| formula | space group | case | theory | remark | result |
|---|---|---|---|---|---|
| cubic ZnSe (zinc monoselenide) | F-43m, No. 216 | (111) coherent twin boundary, a rotation twin, with 2×10²⁰ free holes per cm³ | DFT-r2SCAN | - | expansion normal to the fault 0.014 Å |
| Ta | Im-3m | coherent twin boundary on (112), after sliding sideways from the ideal structure, under 2% compressive biaxial strain in the plane | DFT-r2SCAN | rough | expansion normal to the fault 0.05 Å |
| GaSb | F-43m | coherent twin boundary on (111), a rotation twin, under 3% compressive strain along the plane's normal, counting the work against that constant stress | DFT-r2SCAN | - | expansion normal to the fault 0.022 Å; step in an electron's potential energy across the fault (going towards the cation face) -0.006 eV |
| CdS | P63mc | inversion domain boundary of the type IDB* on (10-10), under 3% compressive strain along the plane's normal, counting the work against that constant stress | DFT-r2SCAN | - | expansion normal to the fault 0.10 Å |
| midpoint of 1/3[1-100] slip on (0001) in random hcp Ru0.667W0.333 | - | without segregation | DFT-r2SCAN | rough | expansion normal to the fault 0.07 Å |
| cubic AlSb (aluminium antimonide) | F-43m, No. 216 | (110) antiphase boundary, with 10×10²⁰ free holes per cm³ | DFT-r2SCAN | - | expansion normal to the fault 0.031 Å |
| the I2 stacking fault on (0001) in a random hcp Ru0.667Ir0.333 alloy | - | without segregation | DFT-r2SCAN | rough | expansion normal to the fault 0.08 Å |
| the I2 stacking fault on (0001) in a random wurtzite Zn0.833Cd0.167O alloy | - | without segregation | DFT-r2SCAN | - | expansion normal to the fault 0.026 Å |
| hexagonal Ge (germanium) | P63/mmc, No. 194 | (0001) I1 intrinsic stacking fault | DFT-r2SCAN | - | expansion normal to the fault -0.028 Å |
| (111) γ-surface point halfway along 1/6[11-2] in a random fcc Ir0.75Pt0.25 alloy | - | without segregation | DFT-r2SCAN | rough | expansion normal to the fault 0.07 Å |
| cubic AlAs (aluminium arsenide) | F-43m, No. 216 | (110) antiphase boundary, after sliding sideways from the ideal structure, under 2% tensile biaxial strain in the plane | DFT-r2SCAN | - | expansion normal to the fault 0.092 Å |
| (111) γ-surface point halfway along 1/6[11-2] in a random fcc Cu0.917Mg0.083 alloy | - | without segregation | DFT-r2SCAN | rough | expansion normal to the fault 0.05 Å |